- the gas-phase dissociative ionization e⁻ + TaH2Cl3 → TaHCl3⁺ + H + 2 e⁻: B2GP-PLYP-D3(BJ)//ωB97X-D3(BJ) (remark: not checked against measurements) reaction threshold energy from thermochemistry at 0 K 9.79 eV
- electron-attachment-induced cleavage of vapor-phase SnCl₂(OH) into neutral SnCl(OH) and the atomic chlorine anion: r2SCAN-D4//ωB97X-D3(BJ) (remark: not checked against measurements) reaction threshold energy from thermochemistry at 0 K -1.61 eV
- V_O–F complex near the a-Al₂O₃/a-InGaZnO₄ interface, in the amorphous InGaZnO₄, 2.4 Å away from interface 1: HISS (remark: one site in one model; not checked against measurements) binding energy E_b referenced to an isolated F atom, positive for a bound state, with the defect charge unchanged at +1 6.22 eV, binding energy E_b referenced to an isolated F atom, positive for a bound state, for the Fermi level at the conduction band minimum of amorphous InGaZnO₄ 5.59 eV
- clean Si(001)-(2×1), reaction GeH3CH3(g) → GeH2CH3* + H* (dissociative adsorption) at neighbouring atoms of two dimers in one row (bare Si and bare Si), 2.36 nm² surface cell: HSE06-D3(BJ)//r2SCAN+rVV10 (remark: not checked against measurements; other bonds change too; the product isn't quite the equation's) reaction energy from separated reactants to product -2.08 eV
- gas-phase reaction Pd(dmap)2 + H2O → Pd(OH)(dmap) + Hdmap, dmap: 1-dimethylamino-2-propoxo: transition-state theory on CCSD(T)//PBE0-D3(BJ) (remark: not checked against measurements; the saddle lies below the separated products; the barrier from the reactants' complex may be much higher) base-10 logarithm of the per-molecule reaction rate in s⁻¹ at 200 °C and p(co-reactant) = 100 Pa -10.7, base-10 logarithm of the per-molecule reaction rate in s⁻¹ at 300 °C and p(co-reactant) = 100 Pa -7.0, base-10 logarithm of the per-molecule reaction rate in s⁻¹ at 400 °C and p(co-reactant) = 100 Pa -4.4
- gas-phase reaction [Zn(nPr)2]2 → 2 Zn(nPr)2: ωB97M-V//PBE0-D3(BJ) (remark: not checked against measurements; the dimer is a loose pair) 298 K dissociation enthalpy 26.0 kJ/mol, ΔG_rxn at 298 K and 1 bar -27 kJ/mol, ΔG_rxn at 500 K and 1 bar -66 kJ/mol, ΔG_rxn at 700 K and 1 bar -105 kJ/mol
- (0001) surface of β-Si₃N₄ bearing 6.0 NH₂ and 6.0 NH per square nanometer, band of the Si-C stretch of CH3 bonded to Si (mixed with the rock of CH3 bonded to Si; bend of NH bonded to two Si; one mode per cell) at the reacting site after the step N-H* + SiMe3Cl → N-SiMe3* + HCl, cell area 1.5 nm²: PBEsol (remark: not checked against measurements; the product may have lower forms; less sure, as it couples to atoms that were held) IR band intensity per simulation cell (electric field along the surface normal) 0.2 km/mol
- the reaction NbBr5* + SiCl3* → NbBr4* + SiBrCl3* on Si-terminated NbSi2(10-12): RPBE//rev-vdW-DF2 (remark: further bonds break past the saddle) E_TS − E_IS, with the reactants adsorbed separately as the initial state 1.27 eV